Computed values

NbTa₂TiC₄(110) surface in P4/mmm, no. 123, 4.4 Å thick film; DFT (PBEsol); γ_surf: 2.00 J m⁻²
AgCu3 in P4/nmm, (001) surface, 13.7 Å film; EAM (force field); γ_surf: 0.93 J m⁻²
NbHf₂CN₂(100) surface in I4mm, no. 107, 9.5 Å thick film; DFT (PBEsol); γ_surf: 3.08 J m⁻²
NiAs-type CoS(101̄0) surface, 14.3 Å thick film; rev-vdW-DF2 (remark: doubtful: it includes the strain energy of another functional's geometry); γ_surf: 0.83 J m⁻²
Sc₆Sb₅Te(010) surface in C2/m, no. 12, 6.2 Å thick film; DFT (r2SCAN); γ_surf: 1.24 J m⁻²
BiRuAs(010) surface in P2₁/c, no. 14, 12.9 Å thick film; DFT (r2SCAN); γ_surf: 0.90 J m⁻²
Sn₂Ag₅Pd(112̄0) surface in P3m1, no. 156, 4.6 Å thick film; DFT (PBEsol); γ_surf: 0.83 J m⁻²
ordered Hf₀.₅Ti₀.₅Ge₂(010) surface in Amm2, no. 38, 7.4 Å thick film; PET-MAD-S 1.6 (machine-learned potential); γ_surf: 1.63 J m⁻²
GaRhRuTa(100) surface in I4̄m2, no. 119, 10.3 Å thick film; DFT (r2SCAN); γ_surf: 2.58 J m⁻²
AgPdO₂(001) surface in P2/m, no. 10, 14.0 Å thick film; MACE-MPA-0+D3(BJ) (machine-learned potential); γ_surf: 0.95 J m⁻²
Y₂LaMg₂(001) surface in Cmcm, no. 63, 5.5 Å thick film; vdW-DF-C09 (remark: doubtful: it includes the strain energy of another functional's geometry); γ_surf: 1.09 J m⁻²
fluorite PaO₂(110) surface, 7.6 Å thick film; hybrid DFT (HSE06) (remark: doubtful: it includes the strain energy of another functional's geometry); γ_surf: 1.35 J m⁻²